First-principles data

| Crystal | System | Functional | Remark | Result |
|---|---|---|---|---|
| amorphous multicomponent oxide with In, Ga and Zn cations in a mole ratio of 1:4:1 | O atom (bonded to 2 Ga and 1 Zn; to 2 Ga and 2 Zn without the defect; 3.04 Å from the defect) at an O vacancy holding one H (charge -1; as H on metal; the missing O was bonded to 1 In, 1 Ga and 1 Zn; nearest metals Zn at 2.2 Å, Ga at 2.2 Å, In at 2.5 Å, Ga at 2.8 Å and Zn at 3.1 Å) | HSE06 on r2SCAN geometries | such values missed their lab check; a learned potential made the glass; it may ionize in a larger cell; metals trap two of the electrons, and in HSE06 such forms are almost never as stable as charge +1 | nuclear quadrupole coupling constant C_Q of ¹⁷O 5.68 MHz |
| amorphous In-Ga-Zn oxide (In:Ga:Zn = 4:1:1) | O atom (bonded to 3 In; 2.84 Å from the defect) at an O vacancy (charge 0; the missing O was bonded to 4 In; nearest metals In at 1.6 Å, In at 1.9 Å, In at 2.0 Å, In at 2.7 Å and In at 3.6 Å) | LAK on r2SCAN geometries | such values missed their lab check; a learned potential made the glass | nuclear quadrupole coupling constant C_Q of ¹⁷O 3.92 MHz |
| non-crystalline In-Ga oxide of metal composition In:Ga = 1:5 | O atom (bonded to 3 Ga at 1.83 to 1.87 Å), defect-free, quenched sample 8 | HSE06 on r2SCAN geometries | such values missed their lab check; a learned potential made the glass | nuclear quadrupole coupling constant C_Q of ¹⁷O 5.74 MHz |
| amorphous multicomponent oxide with In, Ga and Zn cations in a mole ratio of 2:3:1 | O atom (bonded to 1 In, 2 Ga and 1 Zn; 3.35 Å from the defect) at interstitial H (charge +1; as a hydroxyl; nearest metals Ga at 2.4 Å, Ga at 2.5 Å, In at 2.7 Å, Ga at 2.9 Å and Ga at 3.0 Å) | HSE06 on r2SCAN geometries | such values missed their lab check; a learned potential made the glass | nuclear quadrupole coupling constant C_Q of ¹⁷O 2.20 MHz |
| amorphous multicomponent oxide with In, Ga and Zn cations in a mole ratio of 2:1:3 | O atom (bonded to 1 In and 3 Zn; 2.60 Å from the defect) at two interstitial H from a split H2 (charge 0; as one H on metal and a hydroxyl; the metals nearest to either H are Zn at 1.7 Å, Zn at 1.8 Å, Zn at 2.2 Å, In at 2.6 Å and In at 2.8 Å) | LAK on r2SCAN geometries | such values missed their lab check; a learned potential made the glass | nuclear quadrupole coupling constant C_Q of ¹⁷O -2.11 MHz |
| amorphous multicomponent oxide with In, Ga and Zn cations in a mole ratio of 3:1:2 | O atom (bonded to 2 In and 1 Zn; to 3 In and 1 Zn without the defect; 1.53 Å from the defect) at interstitial H (charge +1; as a hydroxyl; nearest metals Ga at 2.3 Å, In at 2.7 Å, In at 2.7 Å, In at 2.9 Å and In at 2.9 Å) | r2SCAN meta-GGA | such values missed their lab check; a learned potential made the glass; includes a lasting rearrangement of the glass | nuclear quadrupole coupling constant C_Q of ¹⁷O 2.77 MHz; EFG tensor asymmetry 0.55 |
| non-crystalline In-Zn oxide of metal composition In:Zn = 1:2 | O atom (bonded to 3 In and 1 Zn; 3.10 Å from the defect) at an O vacancy holding one H (charge -1; as H on metal; the missing O was bonded to 4 Zn; nearest metals Zn at 1.8 Å, Zn at 1.8 Å, Zn at 2.0 Å, Zn at 2.1 Å and Zn at 2.9 Å) | HSE06 on r2SCAN geometries | such values missed their lab check; a learned potential made the glass; it may ionize in a larger cell; metals trap two of the electrons, and in HSE06 such forms are almost never as stable as charge +1 | nuclear quadrupole coupling constant C_Q of ¹⁷O 1.69 MHz |
| non-crystalline In-Zn oxide of metal composition In:Zn = 2:1 | O atom (bonded to 1 In and 3 Zn at 1.93 to 2.35 Å), defect-free, quenched sample 7 | r2SCAN meta-GGA | such values missed their lab check; a learned potential made the glass | nuclear quadrupole coupling constant C_Q of ¹⁷O 0.53 MHz; EFG tensor asymmetry 0.87 |
| amorphous multicomponent oxide with In, Ga and Zn cations in a mole ratio of 1:2:1 | O atom (bonded to 1 In, 2 Ga and 1 Zn; 4.00 Å from the defect) at interstitial H (charge -1; as a hydroxyl; nearest metals Zn at 2.3 Å, Ga at 2.6 Å, In at 2.7 Å, In at 2.7 Å and In at 2.8 Å) | LAK on r2SCAN geometries | such values missed their lab check; a learned potential made the glass; metals trap two of the electrons, and in HSE06 such forms are almost never as stable as charge +1; includes a lasting rearrangement of the glass | nuclear quadrupole coupling constant C_Q of ¹⁷O -2.39 MHz |
| non-crystalline In-Ga oxide of metal composition In:Ga = 1:2 | O atom (bonded to 1 In and 2 Ga; 3.57 Å from the defect) at interstitial H (charge +1; as a hydroxyl; nearest metals Ga at 2.4 Å, Ga at 2.5 Å, In at 2.5 Å, Ga at 2.6 Å and In at 2.8 Å) | r2SCAN meta-GGA | such values missed their lab check; a learned potential made the glass | nuclear quadrupole coupling constant C_Q of ¹⁷O 5.46 MHz; EFG tensor asymmetry 0.22 |
| non-crystalline Ga-Zn oxide of metal composition Ga:Zn = 5:1 | O atom (bonded to 2 Ga and 1 Zn; 3.13 Å from the defect) at an O vacancy (charge 0; the missing O was bonded to 3 Ga; nearest metals Ga at 1.5 Å, Ga at 1.5 Å, Ga at 2.4 Å, Ga at 2.9 Å and Ga at 3.3 Å) | LAK on r2SCAN geometries | such values missed their lab check; a learned potential made the glass | nuclear quadrupole coupling constant C_Q of ¹⁷O 6.09 MHz |
| non-crystalline In-Ga oxide of metal composition In:Ga = 1:1 | O atom (bonded to 2 In and 1 Ga; 2.38 Å from the defect) at interstitial H (charge -1; as H on metal; nearest metals Ga at 1.7 Å, In at 1.9 Å, Ga at 2.9 Å, Ga at 3.0 Å and In at 3.5 Å) | HSE06 on r2SCAN geometries | such values missed their lab check; a learned potential made the glass; usually not the lowest form at this charge | nuclear quadrupole coupling constant C_Q of ¹⁷O 3.11 MHz |
| non-crystalline Ga-Zn oxide of metal composition Ga:Zn = 1:2 | O atom (bonded to 1 Ga and 3 Zn; 3.11 Å from the defect) at an O vacancy (charge 0; the missing O was bonded to 4 Zn; nearest metals Zn at 1.5 Å, Zn at 1.6 Å, Zn at 1.9 Å, Zn at 2.2 Å and Zn at 3.1 Å) | HSE06 on r2SCAN geometries | such values missed their lab check; a learned potential made the glass | nuclear quadrupole coupling constant C_Q of ¹⁷O 1.58 MHz |
| non-crystalline In-Zn oxide of metal composition In:Zn = 1:3 | O atom (bonded to 4 Zn at 1.96 to 2.01 Å), defect-free, quenched sample 7 | r2SCAN meta-GGA | such values missed their lab check; a learned potential made the glass | nuclear quadrupole coupling constant C_Q of ¹⁷O -1.45 MHz; EFG tensor asymmetry 0.26 |
| non-crystalline Ga-Zn oxide of metal composition Ga:Zn = 1:5 | O atom (bonded to 4 Zn at 1.86 to 2.16 Å), defect-free, quenched sample 5 | HSE06 on r2SCAN geometries | such values missed their lab check; a learned potential made the glass | nuclear quadrupole coupling constant C_Q of ¹⁷O 3.29 MHz |
| amorphous form of In2O3 | O atom (bonded to 3 In; 3.66 Å from the defect) at an O vacancy with one H 2.5 Å away (charge -1; as H on metal; the missing O was bonded to 3 In; the metals nearest to the vacant site are In at 1.7 Å, In at 2.0 Å, In at 2.5 Å, In at 3.3 Å and In at 4.0 Å) | r2SCAN meta-GGA | such values missed their lab check; a learned potential made the glass; it may ionize in a larger cell; metals trap two of the electrons, and in HSE06 such forms are almost never as stable as charge +1 | nuclear quadrupole coupling constant C_Q of ¹⁷O 4.30 MHz; EFG tensor asymmetry 0.58 |
| amorphous multicomponent oxide with In, Ga and Zn cations in a mole ratio of 3:2:1 | O atom (bonded to 1 In, 1 Ga and 2 Zn; to 1 Ga and 3 Zn without the defect; 2.42 Å from the defect) at an O vacancy with one H 3.5 Å away (charge -1; as H on metal; the missing O was bonded to 1 Ga and 3 Zn; the metals nearest to the vacant site are Zn at 1.5 Å, Ga at 1.7 Å, Zn at 2.0 Å, In at 3.3 Å and Ga at 3.5 Å) | LAK on r2SCAN geometries | such values missed their lab check; a learned potential made the glass; metals trap two of the electrons, and in HSE06 such forms are almost never as stable as charge +1 | nuclear quadrupole coupling constant C_Q of ¹⁷O 2.27 MHz |
| amorphous multicomponent oxide with In, Ga and Zn cations in a mole ratio of 10:1:1 | O atom (bonded to 2 In and 1 Zn; 3.42 Å from the defect) at an O vacancy (charge 0; the missing O was bonded to 3 In and 1 Zn; nearest metals In at 2.1 Å, In at 2.1 Å, Zn at 2.6 Å, In at 2.9 Å and Zn at 3.7 Å) | r2SCAN meta-GGA | such values missed their lab check; a learned potential made the glass | nuclear quadrupole coupling constant C_Q of ¹⁷O 4.47 MHz; EFG tensor asymmetry 0.61 |
| non-crystalline Ga-Zn oxide of metal composition Ga:Zn = 1:1 | O atom (bonded to 1 Ga and 2 Zn; 2.68 Å from the defect) at interstitial H (charge -1; as H on metal; nearest metals Zn at 1.6 Å, Zn at 1.8 Å, Ga at 2.8 Å, Zn at 2.9 Å and Zn at 2.9 Å) | r2SCAN meta-GGA | such values missed their lab check; a learned potential made the glass; usually not the lowest form at this charge | nuclear quadrupole coupling constant C_Q of ¹⁷O 3.28 MHz; EFG tensor asymmetry 0.78 |
| amorphous multicomponent oxide with In, Ga and Zn cations in a mole ratio of 3:1:1 | O atom (bonded to 2 In and 2 Zn; to 2 In, 1 Ga and 2 Zn without the defect; 2.84 Å from the defect) at an O vacancy holding one H (charge +1; as H on metal; the missing O was bonded to 2 In and 2 Zn; nearest metals Zn at 1.7 Å, Zn at 1.8 Å, In at 2.5 Å, In at 2.7 Å and Zn at 3.6 Å) | r2SCAN meta-GGA | such values missed their lab check; a learned potential made the glass | nuclear quadrupole coupling constant C_Q of ¹⁷O -1.68 MHz; EFG tensor asymmetry 0.52 |
| non-crystalline In-Zn oxide of metal composition In:Zn = 1:1 | O atom (bonded to 1 In and 3 Zn; 3.21 Å from the defect) at an O vacancy holding one H (charge +1; as H on metal; the missing O was bonded to 2 In and 2 Zn; nearest metals Zn at 1.9 Å, In at 2.1 Å, In at 2.2 Å, Zn at 2.3 Å and Zn at 3.0 Å) | LAK on r2SCAN geometries | such values missed their lab check; a learned potential made the glass | nuclear quadrupole coupling constant C_Q of ¹⁷O 2.68 MHz |
| amorphous In-Ga-Zn oxide (In:Ga:Zn = 1:1:2) | O atom (bonded to 1 In, 1 Ga and 2 Zn; 2.39 Å from the defect) at an O vacancy with one H 3.1 Å away (charge -1; as H on metal; the missing O was bonded to 1 In, 1 Ga and 2 Zn; the metals nearest to the vacant site are In at 1.7 Å, In at 2.1 Å, Zn at 2.2 Å, Ga at 2.7 Å and Zn at 3.2 Å) | HSE06 on r2SCAN geometries | such values missed their lab check; a learned potential made the glass; metals trap two of the electrons, and in HSE06 such forms are almost never as stable as charge +1; includes a lasting rearrangement of the glass | nuclear quadrupole coupling constant C_Q of ¹⁷O 3.33 MHz |
| non-crystalline Ga-Zn oxide of metal composition Ga:Zn = 2:1 | O atom (bonded to 2 Ga and 2 Zn at 1.88 to 2.26 Å), defect-free, quenched sample 6 | r2SCAN meta-GGA | such values missed their lab check; a learned potential made the glass | nuclear quadrupole coupling constant C_Q of ¹⁷O 2.45 MHz; EFG tensor asymmetry 0.20 |
| non-crystalline In-Zn oxide of metal composition In:Zn = 1:5 | O atom (bonded to 1 In and 3 Zn; 3.86 Å from the defect) at interstitial H (charge +1; as a hydroxyl; nearest metals Zn at 2.4 Å, Zn at 2.5 Å, Zn at 2.5 Å, Zn at 2.6 Å and Zn at 2.6 Å) | r2SCAN meta-GGA | such values missed their lab check; a learned potential made the glass; includes a lasting rearrangement of the glass | nuclear quadrupole coupling constant C_Q of ¹⁷O -1.97 MHz; EFG tensor asymmetry 0.41 |
| amorphous multicomponent oxide with In, Ga and Zn cations in a mole ratio of 1:3:2 | O atom (neighbours Ga at 1.82 Å (which has 4 O), Zn at 1.90 Å (4 O), In at 2.18 Å (5 O); 3.05 Å from the defect) at an O vacancy (charge 0; the missing O was bonded to 2 Ga and 1 Zn; nearest metals Ga at 1.7 Å, Ga at 1.7 Å, Zn at 2.8 Å, Ga at 3.2 Å and Ga at 3.3 Å) | LAK on r2SCAN geometries | such values missed their lab check; a learned potential made the glass | nuclear quadrupole coupling constant C_Q of ¹⁷O 4.66 MHz; EFG tensor asymmetry 0.66 |
| non-crystalline In-Ga oxide of metal composition In:Ga = 2:1 | O atom (bonded to 2 In and 2 Ga; 2.63 Å from the defect) at an O vacancy holding one H (charge -1; as H on metal; the missing O was bonded to 2 In and 1 Ga; nearest metals Ga at 1.8 Å, In at 2.0 Å, In at 2.4 Å, In at 3.4 Å and In at 3.5 Å) | HSE06 on r2SCAN geometries | such values missed their lab check; a learned potential made the glass; it may ionize in a larger cell; metals trap two of the electrons, and in HSE06 such forms are almost never as stable as charge +1; includes a lasting rearrangement of the glass | nuclear quadrupole coupling constant C_Q of ¹⁷O 1.87 MHz |
| a-InGaZnO4 at a low density of 5.24 g/cm³ | O atom (bonded to 2 Ga and 2 Zn; to 2 Ga and 1 Zn without the defect; 3.22 Å from the defect) at an O vacancy with one H 2.4 Å away (charge -1; as H on metal; the missing O was bonded to 1 Ga and 2 Zn; the metals nearest to the vacant site are Zn at 1.5 Å, Ga at 1.6 Å, Zn at 1.6 Å, Zn at 3.5 Å and Ga at 3.6 Å) | r2SCAN meta-GGA | such values missed their lab check; a learned potential made the glass; metals trap two of the electrons, and in HSE06 such forms are almost never as stable as charge +1 | nuclear quadrupole coupling constant C_Q of ¹⁷O 3.49 MHz; EFG tensor asymmetry 0.30 |
| non-crystalline In-Zn oxide of metal composition In:Zn = 5:1 | O atom (bonded to 4 In; 2.92 Å from the defect) at an O vacancy holding one H (charge +1; as H on metal; the missing O was bonded to 3 In; nearest metals In at 2.1 Å, In at 2.3 Å, In at 2.4 Å, Zn at 3.1 Å and In at 3.8 Å) | r2SCAN meta-GGA | such values missed their lab check; a learned potential made the glass | nuclear quadrupole coupling constant C_Q of ¹⁷O 1.28 MHz; EFG tensor asymmetry 0.56 |
| amorphous multicomponent oxide with In, Ga and Zn cations in a mole ratio of 5:1:6 | O atom (bonded to 1 In and 2 Zn; 3.46 Å from the defect) at an O vacancy with one H 2.7 Å away (charge -1; as H on metal; the missing O was bonded to 2 In and 2 Zn; the metals nearest to the vacant site are In at 1.7 Å, Zn at 1.9 Å, In at 2.0 Å, Zn at 2.7 Å and Ga at 3.6 Å) | HSE06 on r2SCAN geometries | such values missed their lab check; a learned potential made the glass; it may ionize in a larger cell; metals trap two of the electrons, and in HSE06 such forms are almost never as stable as charge +1 | nuclear quadrupole coupling constant C_Q of ¹⁷O 3.09 MHz |
| amorphous multicomponent oxide with In, Ga and Zn cations in a mole ratio of 2:1:2 | O atom (bonded to 3 In and 1 Ga; 3.13 Å from the defect) at an O vacancy (charge +2; the missing O was bonded to 2 In and 1 Ga; nearest metals Ga at 2.0 Å, In at 2.2 Å, In at 2.5 Å, Ga at 3.3 Å and Zn at 3.6 Å) | LAK on r2SCAN geometries | such values missed their lab check; a learned potential made the glass; includes a lasting rearrangement of the glass | nuclear quadrupole coupling constant C_Q of ¹⁷O 2.31 MHz |
| amorphous form of Ga2O3 | O atom (bonded to 3 Ga; 2.48 Å from the defect) at an O vacancy (charge +2; the missing O was bonded to 3 Ga; nearest metals Ga at 2.1 Å, Ga at 2.1 Å, Ga at 2.2 Å, Ga at 3.1 Å and Ga at 3.1 Å) | HSE06 on r2SCAN geometries | such values missed their lab check; a learned potential made the glass | nuclear quadrupole coupling constant C_Q of ¹⁷O 6.01 MHz |